Task: estimate the SevenNet-0 (machine-learned potential) result for TiZnTe₄ in P2/m (remark: doubtful: it includes the strain energy of another functional's geometry).
Answer: enthalpy of formation -0.46 eV/atom

Task: estimate the LDA result for ScMn₂AlAs in I4mm (spins ferromagnetic).
Answer: calculated bandgap 0.00 eV

Task: estimate the MS2 result for BaZn₂B₂ in I4/mmm (remark: doubtful: it includes the strain energy of another functional's geometry).
Answer: enthalpy of formation 0.42 eV/atom

Task: estimate the GFN1-xTB (tight binding) result for Ge4Si3C3 in R3m (at 3 GPa).
Answer: near-Fermi-level density of states (DOS, window half-width ≈ 0.2 eV) 0.394 states/eV per atom

Q: What does PBEsol give for Sr2FeTaO6 in P4/mmm?
A: The net magnetic moment μ is 0.35 μB/atom.

Task: estimate the PBE result for ordered Sn₀.₅Ge₂.₅N₄ in F4̄3m (-0.8% uniaxial strain along [001]) (remark: doubtful).
Answer: direction-averaged hole mass m_h (harmonic mean) 0.953 m0

Task: estimate the PET-MAD-S 1.6+D3(BJ) (machine-learned potential) result for GeSi4C5 in I-4m2.
Answer: K_0 206 GPa

Task: estimate the HSE06 result for ZnHfSi₂O₇ in C2.
Answer: calculated bandgap 6.02 eV